First-principles data

crystal	space group	functional	result
Zn12Sm	I4/mmm, tetragonal	DFT-r2SCAN	nearest neighbours (Zn–Zn) 2.54 Å; nearest neighbours (Sm–Zn) 3.13 Å
OsSe2Br12	C2/m, monoclinic	r²SCAN+rVV10	electrons per atom (filled shells, Os 5d) 6.3; band centre from the valence band top (filled shells, Os 5d) -3.24 eV; electrons per atom (filled shells, Se 4p) 3.2; electrons per atom (filled shells, Br 4p) 5.2; band centre from the valence band top (filled shells, Br 4p) -2.74 eV
C20H22F4I2N4O2	P-1	r²SCAN+rVV10 shifted to the HSE06 gap	refractive index at long wavelengths 1.77; electronic permittivity 3.13; refractive index at 589 nm 1.81; birefringence at long wavelengths 0.314; birefringence at 589 nm 0.355; Abbe number 24
GaCuNiCo	F-43m, cubic	DFT-r2SCAN	formation energy -0.12 eV per atom
Co7Mg4As6	Im-3m, cubic	DFT-r2SCAN	shear modulus 84.7 GPa; Young's modulus 208 GPa; Poisson ratio 0.23; density 6.91 g/cm³; hydrostatic bulk modulus 126 GPa; universal anisotropy index 0.01
AlZnCsAs2	Cmme, orthorhombic	r²SCAN+rVV10	mean Bader charge (Cs) 0.78 e; mean Bader charge (Zn) 0.40 e; mean Bader charge (Al) 2.02 e; mean Bader charge (As) -1.60 e
Pd8As	I4/mmm, tetragonal	DFT-r2SCAN	states at the Fermi level 1.16 per eV per atom
Ta2CaLi2O7	I4/mmm, tetragonal	DFT-r2SCAN	volume 11.7 Å³ per atom
LaIr2GaGe	P4/nmm	DFT-r2SCAN	bulk modulus 155 GPa
Y8Sb3Te4S	R-3m, rhombohedral	r²SCAN+rVV10	unscreened plasma energy of free electrons 3.04 eV; least unscreened plasma energy over polarisations 2.87 eV; lowest plasmon 15.72 eV; sunlight absorbed by an opaque piece 59 %; daylight through a 10 nm film 54 %; width of hyperbolic range 0.00 eV
CuMn2Fe3P6O24	P1, triclinic	r²SCAN+U	elastic constant (C45) 8.9 GPa; elastic constant (C46) 1.6 GPa; elastic constant (C56) -13.2 GPa
Pd8GeAs2	C2/m	DFT-r2SCAN	volume 15.3 Å³ per atom